rev-vdW-DF2 predicts that NH3* + Cl* → NH2* + HCl* on CoSi2(110) (Co/Si termination) has a N–H distance in the transition state, breaking bond of 2.05 Å, a r(H···Cl) of the newly forming bond in the transition structure of 1.32 Å, a magnitude of the imaginary frequency at the transition state in the rigid-slab approximation of 86 cm^-1, a net Bader charge of the adsorbate at the transition state of -0.68 e and a ΔE_ZPE‡ for the forward reaction of -0.15 eV. rev-vdW-DF2 gives the step NH3* + Br* → NH2* + HBr* on Mo(110) with a preadsorbed Br coverage of 6.2 nm⁻² (surface cell area 1.12 nm²) (remark: the barrier may be too high, as the path starts above the reactants' lowest state) a N–H distance in the transition state, breaking bond of 1.31 Å, a r(H···Br) of the newly forming bond in the transition structure of 1.72 Å, a magnitude of the imaginary frequency at the transition state in the rigid-slab approximation of 613 cm^-1, a net Bader charge of the adsorbate at the transition state of -0.59 e and a ΔE_ZPE‡ for the forward reaction of -0.18 eV. rev-vdW-DF2 predicts that the elementary step CH2NH* + * → CH2N* + H* on RuAl(100) with Al termination has a N–H distance in the transition state, breaking bond of 1.48 Å, a magnitude of the imaginary frequency at the transition state in the rigid-slab approximation of 644 cm^-1, a net Bader charge of the adsorbate at the transition state of -1.95 e and a ΔE_ZPE‡ for the forward reaction of -0.18 eV. rev-vdW-DF2 predicts that the elementary step CH2NH2* + * → CH2NH* + H* on NiSi2(111) with Si termination has a N–H distance in the transition state, breaking bond of 1.54 Å, a magnitude of the imaginary frequency at the transition state in the rigid-slab approximation of 1216 cm^-1, a net Bader charge of the adsorbate at the transition state of -1.21 e and a ΔE_ZPE‡ for the forward reaction of -0.17 eV. rev-vdW-DF2 gives the reaction Ti(CH3)(NH3)Cl3* → Ti(CH3)(NH2)Cl3* + H* on N/Ti-terminated TiN(100) a N–H distance in the transition state, breaking bond of 1.39 Å, a magnitude of the imaginary frequency at the transition state in the rigid-slab approximation of 1428 cm^-1, a net Bader charge of the adsorbate at the transition state of -0.70 e and a ΔE_ZPE‡ for the forward reaction of -0.16 eV. rev-vdW-DF2 predicts that the surface reaction CH2NH2_ads → CH2NH_ads + H_ads on single-crystal W(110) has a N–H distance in the transition state, breaking bond of 1.30 Å, a magnitude of the imaginary frequency at the transition state in the rigid-slab approximation of 1254 cm^-1, a net Bader charge of the adsorbate at the transition state of -0.63 e and a ΔE_ZPE‡ for the forward reaction of -0.18 eV. rev-vdW-DF2 gives NH3* → NH2* + H* on Al/Ir-terminated IrAl(110) a N–H distance in the transition state, breaking bond of 1.57 Å, a magnitude of the imaginary frequency at the transition state in the rigid-slab approximation of 800 cm^-1, a net Bader charge of the adsorbate at the transition state of -0.48 e and a ΔE_ZPE‡ for the forward reaction of -0.24 eV. rev-vdW-DF2 predicts that the reaction NH* + O* → OH* + N* on Al-terminated θ-CuAl2(001) has a N–H distance in the transition state, breaking bond of 1.34 Å, a r(H···O) of the newly forming bond in the transition structure of 1.23 Å, a magnitude of the imaginary frequency at the transition state in the rigid-slab approximation of 1433 cm^-1, a net Bader charge of the adsorbate at the transition state of -3.24 e and a ΔE_ZPE‡ for the forward reaction of -0.11 eV. rev-vdW-DF2 gives *MoO(NH3) → *Mo(NH2)(OH) on β-Mo2N(001) (Mo/N termination) a N–H distance in the transition state, breaking bond of 1.45 Å, a r(H···O) of the newly forming bond in the transition structure of 1.15 Å, a magnitude of the imaginary frequency at the transition state in the rigid-slab approximation of 1096 cm^-1, a net Bader charge of the adsorbate at the transition state of -0.28 e and a ΔE_ZPE‡ for the forward reaction of -0.16 eV. rev-vdW-DF2 gives the reaction Ta(N(CH3)2)2(NH)* → Ta(N(CH3)2)2N* + H* on N-terminated ε-TaN(10-11) a N–H distance in the transition state, breaking bond of 1.35 Å, a magnitude of the imaginary frequency at the transition state in the rigid-slab approximation of 1590 cm^-1, a net Bader charge of the adsorbate at the transition state of -0.35 e and a ΔE_ZPE‡ for the forward reaction of -0.11 eV. rev-vdW-DF2 predicts that the surface reaction CHNH2_ads → CHNH_ads + H_ads on single-crystal Ru(0001) has a N–H distance in the transition state, breaking bond of 1.33 Å, a magnitude of the imaginary frequency at the transition state in the rigid-slab approximation of 1186 cm^-1, a net Bader charge of the adsorbate at the transition state of -0.35 e and a ΔE_ZPE‡ for the forward reaction of -0.18 eV. rev-vdW-DF2 gives the conversion of surface-bound NH3 to surface-bound NH2 and one H adatom on Rh(111) with acac preadsorbed at an areal density of 1.3 nm⁻² (1.57 nm² cell, acac: acetylacetonate) a N–H distance in the transition state, breaking bond of 1.68 Å, a magnitude of the imaginary frequency at the transition state in the rigid-slab approximation of 879 cm^-1, a net Bader charge of the adsorbate at the transition state of -0.13 e and a ΔE_ZPE‡ for the forward reaction of -0.26 eV. rev-vdW-DF2 gives the reaction Me-amd* + NH3* → HMe-amd* + NH2* on Ir(111) (HMe-amd: N,N'-dimethylacetamidine, Me-amd: N,N'-dimethylacetamidinate) a N–H distance in the transition state, breaking bond of 1.40 Å, a r(N···H) of the newly forming bond in the transition structure of 1.24 Å, a magnitude of the imaginary frequency at the transition state in the rigid-slab approximation of 1014 cm^-1, a net Bader charge of the adsorbate at the transition state of -0.44 e and a ΔE_ZPE‡ for the forward reaction of -0.15 eV. rev-vdW-DF2 gives the elementary step NH2(ads) + O(ads) → NH(ads) + OH(ads) on tetragonal MoSi2(112) with Si termination (remark: a much lower path may exist) a N–H distance in the transition state, breaking bond of 1.25 Å, a r(H···O) of the newly forming bond in the transition structure of 1.30 Å, a magnitude of the imaginary frequency at the transition state in the rigid-slab approximation of 1056 cm^-1, a net Bader charge of the adsorbate at the transition state of -2.22 e and a ΔE_ZPE‡ for the forward reaction of -0.10 eV. rev-vdW-DF2 predicts that the reaction NH3* + F* → NH2* + HF* on Co(0001) has a N–H distance in the transition state, breaking bond of 1.47 Å, a r(H···F) of the newly forming bond in the transition structure of 1.07 Å, a magnitude of the imaginary frequency at the transition state in the rigid-slab approximation of 245 cm^-1, a net Bader charge of the adsorbate at the transition state of -0.56 e and a ΔE_ZPE‡ for the forward reaction of -0.13 eV. rev-vdW-DF2 gives the reaction CH3C(CH2)NH* → CH3C(CH2)N* + H* on Ni/Si-terminated NiSi(111) a N–H distance in the transition state, breaking bond of 1.65 Å, a magnitude of the imaginary frequency at the transition state in the rigid-slab approximation of 808 cm^-1, a net Bader charge of the adsorbate at the transition state of -2.18 e and a ΔE_ZPE‡ for the forward reaction of -0.21 eV. rev-vdW-DF2 predicts that the elementary step CH3NH2* + * → CH3NH* + H* on TaSi2(10-12) with Si termination has a N–H distance in the transition state, breaking bond of 1.58 Å, a magnitude of the imaginary frequency at the transition state in the rigid-slab approximation of 1034 cm^-1, a net Bader charge of the adsorbate at the transition state of -0.69 e and a ΔE_ZPE‡ for the forward reaction of -0.23 eV. rev-vdW-DF2 gives NH3* → NH2* + H* on Al/Ni-terminated NiAl(110) a N–H distance in the transition state, breaking bond of 1.65 Å, a magnitude of the imaginary frequency at the transition state in the rigid-slab approximation of 692 cm^-1, a net Bader charge of the adsorbate at the transition state of -0.62 e and a ΔE_ZPE‡ for the forward reaction of -0.23 eV. rev-vdW-DF2 predicts that the reaction CH2NH2* → CH2NH* + H* on Si-terminated IrSi(011) (axes b < a < c) has a N–H distance in the transition state, breaking bond of 1.45 Å, a magnitude of the imaginary frequency at the transition state in the rigid-slab approximation of 1206 cm^-1, a net Bader charge of the adsorbate at the transition state of -0.53 e and a ΔE_ZPE‡ for the forward reaction of -0.22 eV. rev-vdW-DF2 predicts that the elementary step CH2NH2* + * → CH2NH* + H* on Mo3Si(110) with Si termination has a N–H distance in the transition state, breaking bond of 1.56 Å, a magnitude of the imaginary frequency at the transition state in the rigid-slab approximation of 1169 cm^-1, a net Bader charge of the adsorbate at the transition state of -0.96 e and a ΔE_ZPE‡ for the forward reaction of -0.24 eV. rev-vdW-DF2 gives NH2* + O* → NH* + OH* on Al3Sc(111) (Al/Sc termination) a N–H distance in the transition state, breaking bond of 1.37 Å, a r(H···O) of the newly forming bond in the transition structure of 1.19 Å, a magnitude of the imaginary frequency at the transition state in the rigid-slab approximation of 1134 cm^-1, a net Bader charge of the adsorbate at the transition state of -2.46 e and a ΔE_ZPE‡ for the forward reaction of -0.14 eV. rev-vdW-DF2 predicts that NH* dissociation into H* + N* over Si-terminated PtSi(011) (axis order b < a < c) (remark: the surface itself rearranges) has a N–H distance in the transition state, breaking bond of 1.64 Å, a magnitude of the imaginary frequency at the transition state in the rigid-slab approximation of 773 cm^-1, a net Bader charge of the adsorbate at the transition state of -1.57 e and a ΔE_ZPE‡ for the forward reaction of -0.18 eV.